| Crystal | Space group | Method | Remark | Result |
|---|---|---|---|---|
| Ru2SnSi | P4/mmm | r2SCAN meta-GGA | - | Bader partial charge averaged over Ru sites -0.66 e; Bader partial charge averaged over Sn sites 0.58 e; Bader partial charge averaged over Si sites 0.74 e |
| tetragonal TaRhIr2 | P4/mmm | r2SCAN meta-GGA | - | reflectance at a wavelength of 450 nm 60 %; reflectance at a wavelength of 550 nm 60 %; reflectance at a wavelength of 633 nm 55 %; reflectance at a wavelength of 650 nm 54 % |
| smithite (AgAsS2) | C2/c | r2SCAN meta-GGA | - | Bader partial charge averaged over Ag sites 0.47 e; Bader partial charge averaged over As sites 0.88 e; Bader partial charge averaged over S sites -0.67 e |
| triclinic C14H16N4O3 | P-1 | r2SCAN+rVV10 shifted to the HSE06 gap | - | RI at 589 nm (vibration direction 13° from a) 1.56; refractive index (589 nm, 46° from c) 1.88; refractive index at 589 nm in a direction 31° from the b axis 2.14 |
| monoclinic Sr2MoO5 | C2/m | r2SCAN meta-GGA | - | V_zz(Mo) -6.17 ×10²¹ V/m²; Mo quadrupolar asymmetry parameter η_Q 0.00; absolute value of eQV_zz/h at the molybdenum nucleus 3.28 MHz; highest NQR transition frequency for Mo 0.985 MHz |
| Zr2Pd2Al | P4/mbm | r2SCAN meta-GGA | - | unscreened Drude ħω_p 3.73 eV; lowest principal unscreened plasma frequency 2.75 eV; lowest plasmon energy 14.40 eV; solar-weighted absorptance of an optically thick sample 41 %; visible transmittance T_vis at a film thickness of 10 nm 20 %; spectral extent of optical hyperbolicity 0.00 eV |
| orthorhombic SrIrIn6 | Pmma | r2SCAN meta-GGA | - | heat of formation -0.39 eV/atom |
| K2FeO4 | Pnma | r2SCAN+U | - | K 3p PDOS per atom integrated over occupied states 6.0; VBM-referenced center of mass of the occupied K 3p partial DOS -11.56 eV; Fe 3d PDOS per atom integrated over occupied states 5.7; VBM-referenced center of mass of the occupied Fe 3d partial DOS -4.85 eV; O 2p PDOS per atom integrated over occupied states 4.8; VBM-referenced center of mass of the occupied O 2p partial DOS -2.22 eV |
| trigonal Ba2PtIn6 | P-3m1 | r2SCAN meta-GGA | - | Re(ε) at 633 nm -8.4; imaginary permittivity ε″ at 633 nm 19 |
| GaNH2 | P3m1 | r2SCAN+rVV10 shifted to the HSE06 gap | - | direct-transition absorption onset at α = 1 × 10⁴ cm⁻¹ 4.92 eV; calculated absorption onset relative to the band gap 0.02 eV; direct-transition absorption onset at α = 10 × 10⁴ cm⁻¹ 5.96 eV; coefficient of direct absorption for 589 nm light 0.00 per μm; ideal solar cell efficiency for a 0.5 μm thick absorber with direct absorption only 0.0 % |
| orthorhombic CeCrS3 | Pnma | r2SCAN meta-GGA | - | volume per atom 19.4 Å^3/atom |
| monoclinic RnF4 | P2_1/c | r2SCAN+rVV10 | - | V_zz(Rn) -554 ×10²¹ V/m²; Rn quadrupolar asymmetry parameter η_Q 0.01 |
| CaSbS2F | P4/nmm | r2SCAN meta-GGA | - | bandgap (r2SCAN, SOC not included) 0.10 eV |
| Ir2Si | Fm-3m | r2SCAN meta-GGA | metallic, and in good metals electrons carry most of the heat | electronic contribution to the thermal conductivity (WF law, PBEsol, 300 K) 100 W/mK; K/μ 3.85; P-wave velocity V_P 4.90 km s⁻¹; transverse wave speed c_T 2.15 km s⁻¹; average sound velocity 2.43 km s⁻¹; Debye temperature θ_D 295 K; minimum lattice thermal conductivity κ_min 0.85 W/mK |
| trigonal BaNiIrO6 | P312 | r2SCAN+U | - | volume per atom 14.2 Å^3/atom |
| Cu2Pd3Se8 | C2/m | r2SCAN meta-GGA | - | heat of formation -0.17 eV/atom |
| rhombohedral LiPaCS | R-3m | r2SCAN meta-GGA | - | S quadrupolar asymmetry parameter η_Q 0.00; absolute value of eQV_zz/h at the sulfur nucleus 1.42 MHz; highest NQR transition frequency for S 0.712 MHz |
| triclinic C12H13CdCl2N5 | P-1 | r2SCAN+rVV10 | - | single-crystal elastic constant C11 23.3 GPa; single-crystal elastic constant C12 8.7 GPa; single-crystal elastic constant C13 14.6 GPa; single-crystal elastic constant C22 34.7 GPa; single-crystal elastic constant C23 13.4 GPa; single-crystal elastic constant C33 31.4 GPa |
| cubic Co3GaN | Pm-3m | r2SCAN meta-GGA | - | unscreened Drude ħω_p 3.09 eV; lowest plasmon energy 16.38 eV; solar-weighted absorptance of an optically thick sample 51 %; visible transmittance T_vis at a film thickness of 10 nm 29 %; mean interband ε″ (800–2500 nm) 20 |
| trigonal Rb3Ca2PbF9 | P-3m1 | r2SCAN meta-GGA | - | E(VB) − E(VB−1) 1.86 eV |
| tetragonal RbCmS4 | P4/nbm | r2SCAN+rVV10 | - | average Bader volume of Rb 27.8 Å3; mean atomic basin volume of curium from Bader analysis 18.7 Å3; average Bader volume of S 25.3 Å3 |
| tetragonal CsMnBi | P4/nmm | r2SCAN+rVV10 | - | logarithmic derivative of the magnetic moment with respect to volume 0.12; modulus of hydrostatic compression 20.1 GPa |
| orthorhombic La2CuSe | Cmcm | r2SCAN+rVV10 | - | L* 66; a* coordinate in CIELAB color space 5; b* value 6; CIELAB chroma C* 8 |
| tetragonal Sr2InBiN | P4/mmm | r2SCAN+rVV10 | - | absolute value of eQV_zz/h at the indium nucleus 346 MHz; highest NQR transition frequency for In 57.7 MHz; V_zz(Bi) -49.9 ×10²¹ V/m²; Bi quadrupolar asymmetry parameter η_Q 0.00; absolute value of eQV_zz/h at the bismuth nucleus 510 MHz; highest NQR transition frequency for Bi 84.9 MHz |
| Hf2AuN | Cmcm | r2SCAN meta-GGA | - | total DOS at the Fermi energy calculated with SOC 0.27 per eV per atom |
| tetragonal Rb2BaPuF8 | I-4m2 | r2SCAN+U | - | magnitude of m_s(Pu) with SOC 3.45 μ_B; total spin magnetic moment with spin-orbit coupling 3.85 μB per formula unit |
| triclinic In5Ga2Bi4 | P-1 | r2SCAN+rVV10 | - | volume per atom 28.3 Å^3/atom |
| trigonal Nb3SBr7 | P3m1 | HSE06 hybrid DFT | - | calculated minimum vertical gap between the valence and conduction bands 1.60 eV; calculated E_g (with SOC) 1.60 eV |
| rhombohedral Zr3Co8Ni | R3m | r2SCAN meta-GGA | - | volume per atom 13.3 Å^3/atom |
| NbCoIr | P63/mmc | r2SCAN meta-GGA | - | incompressibility 261 GPa |
| monoclinic Mg3Ir2Ga7 | C2/c | r2SCAN meta-GGA | - | Ir 5d PDOS per atom integrated over occupied states 8.2; Ir 5d-band center vs. E_F (occupied states) -3.37 eV; Ga 4s PDOS per atom integrated over occupied states 1.2; Ga 4s-band center vs. E_F (occupied states) -6.75 eV; Ga 4p PDOS per atom integrated over occupied states 2.3; Ga 4p-band center vs. E_F (occupied states) -3.84 eV |
| GaNb2Te4 | P21/c | r2SCAN+rVV10 | - | total DOS at the Fermi energy calculated with SOC 0.41 per eV per atom |